Computed values

r²SCAN+rVV10 gives a substrate-free ZrO<sub>2</sub> film 6 cation layers thick, cut parallel to the (-111) plane of the monoclinic P21/c crystal (clean surfaces, 2 Al substituting for Zr and 1 O vacancy per 44 Å² cell, dopants in the subsurface (second) cation layer) (remark: not checked against measurements) a mean bond-vector displacement upon doping in cation plane 1 from the face nearest the dopants of 0.52 angstrom, a mean bond-vector displacement upon doping in cation plane 2 from the face nearest the dopants of 0.68 angstrom, a mean bond-vector displacement upon doping in cation plane 3 from the face nearest the dopants of 0.30 angstrom, a mean bond-vector displacement upon doping in cation plane 4 from the face nearest the dopants of 0.15 angstrom, a mean bond-vector displacement upon doping in cation plane 5 from the face nearest the dopants of 0.08 angstrom and a mean bond-vector displacement upon doping in cation plane 6 from the face nearest the dopants of 0.06 angstrom. r²SCAN+rVV10//rev-vdW-DF2 predicts that Al(CH<sub>3</sub>)<sub>3</sub>* → Al(CH<sub>3</sub>)<sub>2</sub>* + CH<sub>3</sub>* on F-precovered, Al-terminated Al<sub>3</sub>Ti(110) (15.0 F/nm²) (in-plane cell area 1.4 nm²) (remark: the same calculation in rev-vdW-DF2 missed its lab check on clean surfaces' barriers; the surface itself rearranges; the layer has a lower arrangement that the search missed; the saddle has no imaginary mode on a rigid slab; may include a further rebuilding of the surface; the saddle is mainly another motion than the bond's breaking) has a reaction barrier measured from the adsorbed reactant of 0.62 eV. PBEsol gives the band of the Ga-O stretch of OH bonded to Ga (2 modes per cell) at the reacting site after the step O-GaMe2* + H2O → O-GaMe(OH)* + CH4 (earlier: GaMe3 binds at O-H and loses Me as CH4) on a-InGaZnO<sub>4</sub> with 6.9 surface OH sites per nm² (in-plane cell area of 1.2 nm²) (remark: one small patch, and a learned potential made the glass; the product may have lower forms) a mean length of the bonds involved in the stretch of 1.823 angstrom. HSE06 on r²SCAN+rVV10 geometries predicts that a heterobilayer of PtSSe over PtS<sub>2</sub>, stacked AbC BaC, with atomic planes Se, Pt, S from the bottom up in the upper layer (bottom-up stacking notation, uppercase anions, strained into a commensurate 1×1 cell) (remark: not checked against measurements) has an E<sub>v</sub>(Γ) vs. top-surface vacuum level of -6.860 eV, a projected weight of the highest-energy valence band state on layer 1 from the bottom of 0.00 %, a projected weight of the highest-energy valence band state on layer 2 from the bottom of 100 %, a CBM with respect to the top-surface vacuum level (at 0.50 of the distance from Γ to M) of -5.206 eV, a layer-resolved CBM weight (layer 1, numbered bottom to top) of 83 % and a layer-resolved CBM weight (layer 2, numbered bottom to top) of 17 %.